Simulation summary

TeSe5(100) (C2, No. 5), 5.3 Å slab | PBEsol | ionization potential: 5.81 eV
WMoSe2Te2 (P3m1, No. 156), I incorporated on the Te sublattice (I_Te) (next to 3 W), substituted fraction x = 1/8 | PBE+D3(BJ) | lattice constant a: 3.381 Å | lattice constant c: 13.26 Å | mean distance from the doped site to its 3 nearest neighbours: 2.760 Å | change in volume per atom: -0.295 %
ZrSn3S8 (R-3m, No. 166), Sb incorporated on the S sublattice (Sb_S) (next to 2 Sn and 1 Zr), dopant: Sb, 3.12% | PBE (remark: doubtful) | net spin moment of the cell: 0.495 μB | largest spin moment on one atom: 0.130 μB
D0a TaNi3, Nb incorporated on the Ta sublattice (Nb_Ta), substituted fraction x = 1/8 | PBE | lattice constant a: 4.251 Å | lattice constant b: 5.115 Å | lattice constant c: 4.554 Å | mean distance from the doped site to its 12 nearest neighbours: 2.609 Å | change in volume per atom: 0.020 %
tetragonal barium dioxide(110), 10.7 Å slab | HSE06@PBE (remark: doubtful: the cell, or its vacuum, may be too small for this result) | electron affinity: 0.72 eV
lautite (CuAsS) (Pnma, No. 62), (001) face, 8.2 Å slab | PBE | mean distance to the nearest neighbour: 2.223 Å | distance between the film's outermost nuclei: 7.029 Å | shortest distance between two atoms: 2.147 Å
PdAu (R-3m), (10-10) surface, 5.7 Å film | PBE | density of states within about 0.2 eV of the Fermi level: 0.990 states/eV per atom
Al2PAs (P-4m2, No. 115), neutral As vacancy defect (Vac_As), 32-atom cell, μi = μi(pure element) | PET-OMat-S (machine-learned potential) | formation energy: 3.62 eV